Relaxed structures from a DFT study of Pd at the coincidence interface of Mo(110) with β-Si3N4(0001)

They can include metastable forms and reference structures, such as a clean host or a free molecule. Learned potentials proposed many of the starting structures, and made any amorphous part.

A periodic cell (Mo89N64PdSi48), relaxed in r2SCAN with the first 43 atoms held:
202
Lattice="0 7.7175 0 -13.6428 0 0 -1.589 -1.1952 25.0863" pbc="T T T"
Mo -8.42 0.877 0.298
Mo -11.044 1.123 0.42
Mo -5.679 1.087 0.377
Mo -12.134 3.573 0.398
Mo -6.43 3.648 0.365
Mo -1.152 3.65 0.389
Mo -9.145 3.692 0.401
Mo -12.894 6.326 0.419
Mo -1.97 6.362 0.403
Mo -0.095 1.065 0.539
Mo -3.803 3.901 0.468
Mo -4.747 6.328 0.488
Mo -2.956 1.171 0.599
Mo -10.226 6.048 0.669
Mo -7.429 6.262 0.733
N -11.529 1.501 22.033
N -2.222 1.028 22.066
N -6.637 1.457 22.091
Si -14.833 2.458 22.116
N -9.056 4.964 22.099
N -4.761 5.199 22.065
N -13.46 5.405 22.12
Si -10.848 -0.092 22.189
Si -8.401 1.648 22.213
Si -4.013 3.615 22.18
N -2.261 3.849 22.215
Si -1.586 5.47 22.223
Si -7.99 6.339 22.232
N -9.079 0.025 22.329
N -4.514 -0.034 23.431
Si -12.052 2.371 23.426
N -13.751 2.521 23.428
Si -2.784 0.249 23.51
Si -5.623 1.343 23.496
Si -12.49 5.491 23.542
Si -5.175 6.053 23.508
N -11.491 -0.788 23.635
N -8.998 2.539 23.582
N -4.45 2.666 23.573
N -11.335 4.028 23.596
Si -9.538 4.213 23.588
N -6.906 6.341 23.62
N -2.11 6.243 23.74
Mo -10.153 2.354 2.58
Mo -7.411 2.399 2.605
Mo -0.169 4.974 2.602
Mo -11.981 7.513 2.646
Mo -6.501 -0.107 2.721
Mo -12.902 2.39 2.7
Mo -4.703 2.436 2.672
Mo -1.972 2.444 2.658
Mo -11.079 4.907 2.686
Mo -8.314 4.925 2.746
Mo -5.596 4.967 2.725
Mo -2.882 5.009 2.678
Mo -9.25 7.547 2.685
Mo -1.068 7.536 2.673
Mo -3.809 7.554 2.683
Mo -13.802 1.111 4.892
Mo -11.069 1.098 4.901
Mo -8.355 1.107 4.891
Mo -5.607 1.12 4.893
Mo -2.879 1.116 4.907
Mo -11.991 3.661 4.894
Mo -9.252 3.663 4.894
Mo -6.513 3.675 4.907
Mo -3.78 3.692 4.908
Mo -1.062 3.692 4.91
Mo -12.889 6.248 4.893
Mo -10.17 6.247 4.908
Mo -7.434 6.256 4.92
Mo -4.706 6.254 4.915
Mo -1.968 6.259 4.91
Mo -11.984 -0.174 7.13
Mo -9.246 -0.175 7.127
Mo -6.516 -0.18 7.146
Mo -3.78 -0.169 7.137
Mo -1.066 -0.17 7.133
Mo -12.879 2.391 7.146
Mo -10.165 2.391 7.117
Mo -7.419 2.406 7.11
Mo -4.69 2.405 7.12
Mo -1.974 2.411 7.136
Mo -13.795 4.967 7.149
Mo -11.081 4.955 7.115
Mo -8.345 4.964 7.123
Mo -5.605 4.982 7.147
Mo -2.876 4.985 7.15
Mo -8.313 1.142 9.313
Mo -5.625 1.061 9.312
Mo -9.251 3.674 9.332
Mo -6.528 3.695 9.291
Mo -10.183 6.189 9.348
Mo -12.877 6.257 9.335
Mo -11.034 1.094 9.4
Mo -2.897 1.09 9.364
Mo -13.829 1.164 9.367
Mo -11.958 3.654 9.384
Mo -3.785 3.709 9.378
Mo -1.078 3.7 9.389
Mo -4.718 6.237 9.415
Mo -7.442 6.256 9.406
Mo -1.989 6.271 9.41
Pd -9.231 -0.186 11.418
Mo -4.756 2.447 11.353
Mo -12.135 -0.093 11.53
Mo -7.427 2.398 11.501
Mo -13.598 4.977 11.492
Mo -1.037 -0.161 11.57
Mo -6.383 -0.091 11.63
Mo -12.904 2.398 11.583
Mo -10.223 2.436 11.624
Mo -8.279 4.77 11.556
Mo -10.946 5.042 11.614
Mo -3.807 -0.053 11.706
Mo -2.077 2.298 11.711
Mo -5.676 5.031 11.662
Mo -2.872 5.009 11.656
N -2.377 0.684 13.124
N -11.549 1.382 13.31
N -6.809 1.323 13.442
N -2.37 3.652 13.359
Si -4.115 3.512 13.5
N -9.161 5.002 13.492
N -4.675 5.178 13.507
Si -1.361 6.094 13.468
Si -10.872 -0.374 13.563
Si -8.549 1.599 13.594
Si -14.314 3.353 13.591
Si -7.993 6.336 13.554
N -9.156 -0.045 13.677
N -13.672 5.002 13.787
N -4.612 0.01 14.73
Si -2.854 0.255 14.795
Si -5.715 1.392 14.829
Si -12.044 2.204 14.829
N -11.37 3.838 14.826
Si -9.622 4.085 14.891
Si -5.254 6.09 14.868
N -13.786 2.453 14.966
N -8.916 2.49 15.021
N -4.623 2.76 14.972
Si -12.446 5.203 15.011
N -7.013 6.248 14.989
N -2.048 6.436 14.996
N -11.447 6.638 15.032
N -2.332 1.081 16.277
N -11.594 1.393 16.323
N -6.636 1.425 16.344
Si -1.229 2.449 16.324
N -2.278 3.874 16.277
N -4.774 5.271 16.345
Si -10.86 -0.203 16.423
N -9.102 -0.007 16.399
Si -8.389 1.611 16.421
Si -4.048 3.661 16.353
N -9.126 4.904 16.369
N -13.439 5.293 16.444
Si -1.56 5.485 16.375
Si -8.042 6.292 16.405
N -4.571 0.011 17.738
Si -2.813 0.21 17.741
Si -5.619 1.429 17.77
Si -12.115 2.265 17.752
N -13.886 2.404 17.773
N -4.553 2.837 17.803
N -11.395 3.877 17.789
Si -9.629 4.067 17.813
Si -5.284 6.114 17.785
N -7.051 6.278 17.841
N -2.054 6.332 17.817
N -8.868 2.475 17.851
Si -12.439 5.297 17.858
N -11.372 6.704 17.871
N -2.289 1.029 19.199
N -11.605 1.44 19.205
N -6.601 1.462 19.227
Si -1.23 2.443 19.215
N -2.274 3.865 19.236
N -4.797 5.26 19.225
Si -10.844 -0.151 19.291
N -9.084 0.024 19.319
Si -8.364 1.634 19.292
Si -4.034 3.668 19.25
N -9.106 4.91 19.251
N -13.436 5.344 19.286
Si -1.566 5.48 19.276
Si -8.039 6.317 19.294
Si -2.801 0.191 20.647
Si -12.103 2.32 20.621
N -13.868 2.447 20.639
N -11.361 -0.963 20.747
N -4.562 0.002 20.676
Si -5.608 1.427 20.662
N -8.863 2.484 20.729
N -4.522 2.812 20.691
N -11.384 3.932 20.712
Si -9.606 4.088 20.704
Si -12.429 5.352 20.708
Si -5.28 6.104 20.669
N -7.039 6.31 20.73
N -2.075 6.305 20.731

A periodic cell (Mo89N64PdSi48), relaxed in r2SCAN with the first 43 atoms held:
202
Lattice="0 7.7175 0 -13.6428 0 0 -1.589 -1.1952 25.0863" pbc="T T T"
Mo -8.42 0.877 0.298
Mo -11.044 1.123 0.42
Mo -5.679 1.087 0.377
Mo -12.134 3.573 0.398
Mo -6.43 3.648 0.365
Mo -1.152 3.65 0.389
Mo -9.145 3.692 0.401
Mo -12.894 6.326 0.419
Mo -1.97 6.362 0.403
Mo -0.095 1.065 0.539
Mo -3.803 3.901 0.468
Mo -4.747 6.328 0.488
Mo -2.956 1.171 0.599
Mo -10.226 6.048 0.669
Mo -7.429 6.262 0.733
N -11.529 1.501 22.033
N -2.222 1.028 22.066
N -6.637 1.457 22.091
Si -14.833 2.458 22.116
N -9.056 4.964 22.099
N -4.761 5.199 22.065
N -13.46 5.405 22.12
Si -10.848 -0.092 22.189
Si -8.401 1.648 22.213
Si -4.013 3.615 22.18
N -2.261 3.849 22.215
Si -1.586 5.47 22.223
Si -7.99 6.339 22.232
N -9.079 0.025 22.329
N -4.514 -0.034 23.431
Si -12.052 2.371 23.426
N -13.751 2.521 23.428
Si -2.784 0.249 23.51
Si -5.623 1.343 23.496
Si -12.49 5.491 23.542
Si -5.175 6.053 23.508
N -11.491 -0.788 23.635
N -8.998 2.539 23.582
N -4.45 2.666 23.573
N -11.335 4.028 23.596
Si -9.538 4.213 23.588
N -6.906 6.341 23.62
N -2.11 6.243 23.74
Mo -10.163 2.363 2.58
Mo -7.418 2.406 2.603
Mo -0.179 4.98 2.602
Mo -11.992 7.52 2.644
Mo -6.511 -0.102 2.719
Mo -12.914 2.398 2.697
Mo -4.713 2.444 2.678
Mo -1.982 2.45 2.659
Mo -11.09 4.915 2.683
Mo -8.321 4.93 2.745
Mo -5.603 4.973 2.724
Mo -2.892 5.016 2.678
Mo -1.081 7.542 2.671
Mo -9.259 7.553 2.683
Mo -3.821 7.56 2.679
Mo -13.823 1.128 4.892
Mo -11.09 1.114 4.894
Mo -8.371 1.118 4.886
Mo -5.623 1.129 4.891
Mo -2.9 1.125 4.909
Mo -12.013 3.677 4.895
Mo -9.272 3.674 4.889
Mo -6.533 3.684 4.913
Mo -3.798 3.7 4.909
Mo -1.087 3.707 4.903
Mo -12.909 6.262 4.889
Mo -10.187 6.263 4.894
Mo -7.451 6.268 4.918
Mo -4.725 6.262 4.916
Mo -1.995 6.271 4.906
Mo -12.007 -0.16 7.111
Mo -9.285 -0.152 7.118
Mo -6.544 -0.165 7.142
Mo -3.802 -0.153 7.145
Mo -1.095 -0.149 7.128
Mo -12.929 2.419 7.122
Mo -10.191 2.403 7.107
Mo -7.448 2.417 7.117
Mo -4.72 2.422 7.123
Mo -2.006 2.438 7.135
Mo -13.834 4.992 7.147
Mo -11.101 4.979 7.112
Mo -8.38 4.982 7.115
Mo -5.617 4.991 7.14
Mo -2.901 5.001 7.162
Mo -8.377 1.135 9.327
Mo -5.654 1.063 9.315
Mo -13.882 1.151 9.31
Mo -11.985 3.718 9.343
Mo -9.292 3.683 9.318
Mo -6.576 3.717 9.297
Mo -7.467 6.248 9.338
Mo -12.907 6.311 9.31
Mo -10.195 6.253 9.35
Mo -2.937 1.105 9.362
Mo -11.148 1.174 9.362
Mo -3.828 3.707 9.392
Mo -1.097 3.722 9.425
Mo -4.754 6.25 9.437
Mo -2.029 6.289 9.434
Mo -9.219 -0.156 11.406
Mo -4.835 2.452 11.379
Mo -12.008 -0.049 11.54
Mo -7.468 2.422 11.48
Mo -11.043 5.018 11.515
Mo -13.609 5.167 11.459
Mo -6.513 -0.086 11.612
Mo -1.031 -0.098 11.563
Pd -13.168 2.513 11.562
Mo -8.397 4.824 11.556
Mo -10.275 2.276 11.672
Mo -2.882 5.031 11.668
Mo -5.707 5.078 11.65
Mo -3.806 -0.111 11.793
Mo -2.335 2.227 11.77
N -2.347 0.655 13.168
N -2.312 3.652 13.345
N -6.756 1.33 13.437
N -11.374 1.295 13.461
Si -14.246 3.332 13.522
Si -4.069 3.515 13.505
N -9.04 4.93 13.542
N -4.625 5.18 13.491
Si -1.328 6.088 13.468
Si -10.814 -0.367 13.618
N -9.077 -0.117 13.648
Si -8.502 1.546 13.586
Si -7.916 6.273 13.569
N -13.621 4.991 13.763
N -4.57 0.003 14.717
Si -2.814 0.233 14.822
Si -5.675 1.389 14.83
Si -11.992 2.168 14.847
N -11.325 3.805 14.819
N -13.743 2.439 14.926
Si -9.573 4.036 14.905
Si -5.203 6.079 14.869
N -8.884 2.435 15.016
N -4.585 2.759 14.972
Si -12.406 5.165 15.009
N -6.952 6.232 15.006
N -2.003 6.417 15.004
N -11.392 6.583 15.047
N -2.294 1.071 16.282
N -6.6 1.409 16.342
Si -1.186 2.439 16.299
N -2.242 3.858 16.273
N -4.725 5.265 16.349
Si -10.83 -0.232 16.435
N -9.069 -0.041 16.402
N -11.574 1.362 16.351
Si -8.358 1.577 16.421
Si -4.009 3.651 16.359
N -9.08 4.866 16.377
N -13.404 5.264 16.441
Si -1.521 5.464 16.378
Si -8.007 6.262 16.409
N -4.541 0.002 17.736
Si -2.782 0.2 17.744
Si -5.592 1.419 17.772
Si -12.093 2.244 17.762
N -13.863 2.395 17.765
N -8.846 2.448 17.847
N -4.529 2.829 17.805
N -11.367 3.855 17.791
Si -9.601 4.042 17.817
Si -5.255 6.105 17.786
N -7.022 6.262 17.847
N -2.022 6.322 17.814
Si -12.412 5.275 17.862
N -11.347 6.681 17.882
N -2.27 1.023 19.199
N -11.593 1.426 19.217
N -6.583 1.452 19.225
Si -14.856 2.438 19.207
N -2.258 3.859 19.234
N -4.777 5.255 19.23
Si -10.829 -0.164 19.299
N -9.069 0.01 19.323
Si -8.348 1.619 19.294
Si -4.017 3.662 19.254
N -9.085 4.894 19.252
N -13.419 5.331 19.285
Si -1.548 5.472 19.276
Si -8.022 6.304 19.294
Si -2.791 0.187 20.646
Si -12.098 2.316 20.623
N -13.862 2.445 20.638
N -4.553 -0.001 20.676
Si -5.6 1.423 20.665
N -8.856 2.476 20.726
N -4.514 2.808 20.692
N -11.375 3.926 20.713
Si -9.598 4.082 20.704
Si -12.422 5.345 20.712
Si -5.272 6.101 20.669
N -7.03 6.305 20.733
N -2.066 6.301 20.727
N -11.353 -0.971 20.752

A periodic cell (Mo89N64PdSi48), relaxed in r2SCAN with the first 43 atoms held:
202
Lattice="0 7.7175 0 -13.6428 0 0 -1.589 -1.1952 25.0863" pbc="T T T"
Mo -8.42 0.877 0.298
Mo -11.044 1.123 0.42
Mo -5.679 1.087 0.377
Mo -12.134 3.573 0.398
Mo -6.43 3.648 0.365
Mo -1.152 3.65 0.389
Mo -9.145 3.692 0.401
Mo -12.894 6.326 0.419
Mo -1.97 6.362 0.403
Mo -0.095 1.065 0.539
Mo -3.803 3.901 0.468
Mo -4.747 6.328 0.488
Mo -2.956 1.171 0.599
Mo -10.226 6.048 0.669
Mo -7.429 6.262 0.733
N -11.529 1.501 22.033
N -2.222 1.028 22.066
N -6.637 1.457 22.091
Si -14.833 2.458 22.116
N -9.056 4.964 22.099
N -4.761 5.199 22.065
N -13.46 5.405 22.12
Si -10.848 -0.092 22.189
Si -8.401 1.648 22.213
Si -4.013 3.615 22.18
N -2.261 3.849 22.215
Si -1.586 5.47 22.223
Si -7.99 6.339 22.232
N -9.079 0.025 22.329
N -4.514 -0.034 23.431
Si -12.052 2.371 23.426
N -13.751 2.521 23.428
Si -2.784 0.249 23.51
Si -5.623 1.343 23.496
Si -12.49 5.491 23.542
Si -5.175 6.053 23.508
N -11.491 -0.788 23.635
N -8.998 2.539 23.582
N -4.45 2.666 23.573
N -11.335 4.028 23.596
Si -9.538 4.213 23.588
N -6.906 6.341 23.62
N -2.11 6.243 23.74
Mo -10.152 2.364 2.576
Mo -7.408 2.41 2.599
Mo -0.165 4.983 2.6
Mo -11.98 7.522 2.642
Mo -6.499 -0.096 2.714
Mo -12.9 2.399 2.696
Mo -4.699 2.448 2.672
Mo -1.967 2.452 2.655
Mo -11.078 4.915 2.684
Mo -8.311 4.933 2.745
Mo -5.592 4.976 2.721
Mo -2.877 5.018 2.674
Mo -1.068 7.544 2.67
Mo -9.248 7.556 2.678
Mo -3.807 7.563 2.677
Mo -13.797 1.129 4.886
Mo -11.067 1.115 4.895
Mo -8.351 1.125 4.88
Mo -5.603 1.135 4.883
Mo -2.872 1.134 4.903
Mo -11.984 3.681 4.891
Mo -9.248 3.678 4.886
Mo -6.509 3.69 4.905
Mo -3.772 3.708 4.9
Mo -1.06 3.713 4.902
Mo -12.885 6.264 4.887
Mo -10.168 6.267 4.899
Mo -7.429 6.271 4.913
Mo -4.702 6.272 4.905
Mo -1.964 6.279 4.898
Mo -9.24 -0.15 7.109
Mo -3.772 -0.156 7.119
Mo -11.988 -0.147 7.125
Mo -6.51 -0.146 7.127
Mo -1.057 -0.137 7.134
Mo -12.889 2.43 7.12
Mo -10.152 2.416 7.104
Mo -7.416 2.431 7.108
Mo -4.681 2.434 7.111
Mo -1.961 2.433 7.13
Mo -13.788 5.007 7.128
Mo -11.067 4.987 7.117
Mo -8.341 4.996 7.113
Mo -5.581 4.997 7.131
Mo -2.866 5.016 7.139
Mo -8.311 1.149 9.313
Mo -5.617 1.093 9.299
Mo -2.93 1.088 9.327
Mo -11.067 1.155 9.315
Mo -9.239 3.698 9.331
Mo -6.518 3.728 9.297
Mo -1.024 3.782 9.347
Mo -12.867 6.295 9.336
Mo -7.416 6.264 9.336
Mo -13.831 1.189 9.401
Mo -11.945 3.706 9.378
Mo -3.762 3.731 9.362
Mo -10.153 6.261 9.352
Mo -4.729 6.281 9.39
Mo -1.967 6.314 9.43
Mo -4.741 2.463 11.346
Mo -9.164 -0.117 11.395
Pd -1.894 2.375 11.43
Mo -12.029 -0.087 11.479
Mo -7.377 2.446 11.502
Mo -8.308 4.86 11.543
Mo -13.621 5.044 11.537
Mo -6.448 -0.052 11.618
Mo -12.76 2.423 11.56
Mo -10.125 2.372 11.573
Mo -2.979 5.043 11.569
Mo -10.949 5.086 11.608
Mo -5.662 5.112 11.635
Mo -1.029 -0.198 11.656
Mo -3.724 0.031 11.684
N -2.35 0.461 13.165
N -11.544 1.401 13.345
N -6.776 1.329 13.453
Si -14.295 3.236 13.492
Si -4.076 3.526 13.509
N -2.326 3.914 13.51
N -9.184 4.985 13.507
N -4.72 5.154 13.514
Si -10.892 -0.314 13.573
Si -8.514 1.594 13.585
Si -1.669 5.618 13.598
Si -8.033 6.317 13.576
N -9.162 -0.042 13.654
N -13.687 4.965 13.765
N -4.621 -0.02 14.765
Si -2.854 0.159 14.818
Si -5.688 1.379 14.842
Si -12.066 2.207 14.843
N -11.393 3.84 14.84
N -13.817 2.409 14.942
Si -9.642 4.067 14.898
Si -5.276 6.07 14.875
N -8.92 2.476 15.012
N -4.583 2.738 14.973
Si -12.481 5.205 14.996
N -7.035 6.241 14.989
N -11.471 6.644 15.016
N -2.123 6.325 15.069
N -2.32 1.02 16.278
N -11.602 1.39 16.33
N -6.634 1.421 16.347
Si -1.239 2.404 16.32
N -2.284 3.825 16.338
Si -10.874 -0.208 16.419
N -9.113 -0.016 16.397
Si -8.391 1.601 16.416
Si -4.052 3.637 16.369
N -9.139 4.892 16.373
N -4.8 5.238 16.352
Si -1.572 5.431 16.441
Si -8.059 6.282 16.41
N -13.449 5.279 16.451
N -4.577 -0.011 17.75
Si -2.818 0.184 17.752
Si -5.623 1.41 17.777
Si -12.12 2.255 17.758
N -13.889 2.382 17.77
N -8.87 2.465 17.849
N -4.557 2.814 17.817
N -11.399 3.866 17.8
Si -9.635 4.055 17.818
Si -5.294 6.094 17.787
N -7.061 6.269 17.841
Si -12.442 5.286 17.86
N -2.065 6.306 17.855
N -11.38 6.696 17.869
N -2.292 1.018 19.201
N -11.606 1.433 19.21
N -6.606 1.449 19.233
Si -1.232 2.43 19.215
N -4.805 5.245 19.229
Si -10.848 -0.159 19.29
N -9.089 0.017 19.32
Si -8.368 1.626 19.292
Si -4.037 3.655 19.257
N -2.275 3.851 19.258
N -9.109 4.903 19.253
N -13.437 5.333 19.292
Si -1.568 5.464 19.302
Si -8.044 6.311 19.295
Si -12.104 2.316 20.622
N -13.868 2.441 20.639
N -11.361 -0.967 20.749
N -4.564 -0.004 20.68
Si -2.804 0.187 20.651
Si -5.61 1.42 20.664
N -8.864 2.48 20.729
N -4.525 2.804 20.698
N -11.384 3.927 20.718
Si -9.607 4.084 20.706
Si -12.427 5.347 20.71
Si -5.283 6.098 20.668
N -7.041 6.306 20.73
N -2.078 6.302 20.743

A slab (Mo89N64PdSi48), relaxed in r2SCAN with the first 43 atoms held:
202
Lattice="0 7.7175 0 -13.6428 0 0 0 0 36.51" pbc="T T F"
N -2.222 1.028 15.489
N -11.529 1.501 15.456
N -6.637 1.457 15.515
Si -1.19 2.458 15.539
N -9.056 4.964 15.523
N -4.761 5.199 15.489
N -13.46 5.405 15.544
Si -8.401 1.648 15.637
Si -4.013 3.615 15.604
N -2.261 3.849 15.639
Si -1.586 5.47 15.646
Si -10.848 7.625 15.613
Si -7.99 6.339 15.655
N -9.079 0.025 15.752
Si -12.052 2.371 16.849
Si -2.784 0.249 16.934
Si -5.623 1.343 16.92
N -0.108 2.521 16.851
Si -5.175 6.053 16.932
N -4.514 7.683 16.855
N -8.998 2.539 17.006
N -4.45 2.666 16.996
N -11.335 4.028 17.02
Si -9.538 4.213 17.011
Si -12.49 5.491 16.966
N -6.906 6.341 17.044
N -11.491 6.929 17.059
N -2.11 6.243 17.164
Mo -10.009 7.399 18.808
Mo -0.08 2.378 18.908
Mo -10.734 2.497 18.911
Mo -8.019 2.453 18.875
Mo -2.741 2.455 18.899
Mo -0.84 5.131 18.929
Mo -3.559 5.167 18.913
Mo -12.633 7.645 18.93
Mo -7.268 7.608 18.887
Mo -5.392 2.706 18.978
Mo -6.336 5.132 18.998
Mo -1.684 7.586 19.049
Mo -4.545 7.692 19.109
Mo -11.815 4.852 19.179
Mo -9.018 5.067 19.243
N -2.411 3.795 6.496
N -9.098 0.029 6.712
N -1.873 0.23 6.808
N -11.558 1.438 6.894
N -6.64 1.446 6.902
N -9.15 4.947 6.907
N -4.887 5.224 6.892
Si -10.787 0.059 7.144
Si -8.218 1.484 7.144
Si -3.953 3.922 7.078
N -0.086 5.214 7.129
Si -8.269 6.264 7.149
Si -1.348 6.433 7.173
Si -0.993 3.718 7.251
N -4.593 0.027 8.235
Si -5.61 1.453 8.236
Si -12.1 2.283 8.239
Si -5.3 6.112 8.229
Si -2.848 0.131 8.268
N -0.218 2.625 8.312
N -4.47 2.808 8.322
N -11.4 3.899 8.255
Si -9.632 4.082 8.262
N -11.387 6.699 8.349
N -8.933 2.447 8.363
Si -12.441 5.278 8.378
N -7.088 6.367 8.371
N -2.233 6.223 8.6
N -2.277 1.005 9.722
Si -1.247 2.401 9.743
N -2.271 3.824 9.747
N -9.125 0.025 9.76
N -11.676 1.431 9.752
N -6.597 1.494 9.768
Si -8.353 1.641 9.826
Si -4.068 3.679 9.781
N -9.121 4.884 9.784
N -4.857 5.258 9.765
N -13.419 5.354 9.847
Si -8.071 6.301 9.832
Si -10.896 7.575 9.831
Si -1.565 5.427 9.912
N -4.567 0.005 11.194
Si -2.807 0.184 11.187
Si -5.607 1.43 11.198
Si -12.132 2.286 11.19
N -0.251 2.418 11.191
N -4.537 2.831 11.227
N -11.397 3.889 11.228
Si -9.633 4.071 11.231
Si -5.298 6.115 11.198
N -8.873 2.477 11.256
Si -12.431 5.311 11.272
N -7.071 6.308 11.255
N -2.06 6.304 11.317
N -11.371 6.725 11.267
N -2.283 1.023 12.634
N -11.609 1.449 12.632
Si -1.235 2.44 12.64
N -4.817 5.254 12.647
N -9.09 0.032 12.724
N -6.601 1.466 12.652
Si -8.361 1.639 12.706
Si -4.037 3.67 12.675
N -2.274 3.861 12.685
N -9.107 4.912 12.672
N -13.426 5.346 12.709
Si -1.559 5.468 12.746
Si -8.046 6.323 12.714
Si -10.847 7.578 12.706
Si -12.103 2.324 14.049
N -4.564 0 14.108
Si -2.805 0.191 14.077
Si -5.609 1.426 14.087
N -0.224 2.45 14.062
N -8.862 2.483 14.147
N -4.523 2.81 14.117
N -11.38 3.932 14.144
Si -9.604 4.088 14.126
Si -12.423 5.352 14.132
Si -5.284 6.102 14.091
N -7.044 6.314 14.15
N -2.078 6.306 14.178
N -11.358 6.758 14.162
Mo -11.738 1.159 21.086
Mo -9.003 1.203 21.112
Mo -1.757 3.776 21.105
Mo -13.567 6.32 21.146
Mo -6.293 1.243 21.186
Mo -3.563 1.246 21.164
Mo -0.847 1.194 21.208
Mo -12.667 3.711 21.193
Mo -7.186 3.77 21.233
Mo -4.474 3.815 21.184
Mo -10.839 6.349 21.189
Mo -2.661 6.338 21.181
Mo -8.091 6.415 21.231
Mo -5.405 6.363 21.188
Mo -9.899 3.728 21.255
Mo -13.571 2.467 23.393
Mo -10.838 2.47 23.404
Mo -8.103 2.48 23.422
Mo -5.373 2.493 23.416
Mo -2.656 2.502 23.402
Mo -11.756 5.056 23.408
Mo -9.028 5.065 23.427
Mo -6.297 5.061 23.422
Mo -3.562 5.069 23.397
Mo -0.834 5.053 23.392
Mo -12.652 7.62 23.405
Mo -9.939 7.636 23.399
Mo -7.2 7.647 23.407
Mo -4.471 7.643 23.413
Mo -1.745 7.634 23.391
Mo -11.752 1.199 25.623
Mo -9.022 1.206 25.643
Mo -6.291 1.209 25.65
Mo -3.558 1.202 25.631
Mo -0.833 1.203 25.618
Mo -12.657 3.774 25.626
Mo -9.925 3.771 25.637
Mo -7.202 3.78 25.647
Mo -4.467 3.783 25.638
Mo -1.741 3.773 25.624
Mo -13.572 6.345 25.624
Mo -10.841 6.351 25.641
Mo -8.114 6.352 25.642
Mo -5.378 6.355 25.642
Mo -2.657 6.351 25.635
Mo -5.36 2.514 27.845
Mo -7.218 7.615 27.847
Mo -13.567 2.485 27.867
Mo -10.842 2.504 27.867
Mo -8.095 2.484 27.904
Mo -2.648 2.477 27.875
Mo -11.749 5.065 27.867
Mo -9.021 5.076 27.881
Mo -6.291 5.063 27.894
Mo -3.56 5.054 27.873
Mo -0.835 5.058 27.868
Mo -12.663 7.639 27.871
Mo -9.936 7.648 27.88
Mo -4.491 7.641 27.901
Mo -1.743 7.623 27.862
Mo -11.751 1.21 30.014
Mo -9.12 1.247 30.009
Mo -3.465 1.166 30.007
Mo -0.837 1.2 30.014
Mo -12.651 3.763 29.997
Mo -9.926 3.783 30.015
Mo -4.489 3.758 29.988
Mo -1.746 3.772 29.983
Mo -7.266 3.859 30.006
Mo -5.313 6.27 30.005
Mo -2.661 6.346 30.01
Mo -13.576 6.364 29.994
Mo -10.834 6.358 29.991
Mo -8.093 6.368 29.989
Pd -6.292 1.205 30.055
